First-principles data

Q: What does HSE06 hybrid DFT give for ZrFeP [Pnma]?
A: The calculated E$_g$ is 0.00 eV.